Calculated properties

Task: estimate the rev-vdW-DF2 result for an ordered monolayer of the thiol C11H22S (R-SH → RS* + ½ H2, R = undec-10-enyl) on bare Al(111) substrate (3.63 molecules/nm², 1 per cell) (remark: this kind of calculation missed its lab check).
Answer: molecular layer thickness, taken as the vertical distance from the uncoated surface's top atom to the layer's top atom, H not counted 11.0 angstrom

Task: estimate the rev-vdW-DF2 result for an ordered monolayer of the thiol C4H10S (R-SH → RS* + ½ H2, R = butyl) on bare CoSi2(111), ending in a Si-Co-Si trilayer (5.47 molecules/nm², 2 per cell) (remark: this kind of calculation missed its lab check).
Answer: molecular layer thickness, taken as the vertical distance from the uncoated surface's top atom to the layer's top atom, H not counted 6.7 angstrom

Q: What does rev-vdW-DF2 give for an ordered monolayer of the thiol C11H25NS (R-SH → RS* + ½ H2, R = 11-aminoundecyl) on bare W(110) substrate (4.04 molecules/nm², 2 per cell) (remark: this kind of calculation missed its lab check)?
A: The molecular layer thickness, taken as the vertical distance from the uncoated surface's top atom to the layer's top atom, H not counted is 12.8 angstrom.

Q: What does rev-vdW-DF2 give for an ordered monolayer of the sulfonic acid C8H18O3S (R-SO3H → RSO3* + ½ H2, R = octyl) on bare Rh(111) (4.6 molecules per nm², 2 per cell) (remark: this kind of calculation missed its lab check)?
A: The molecular layer thickness, taken as the vertical distance from the uncoated surface's top atom to the layer's top atom, H not counted is 11.3 angstrom.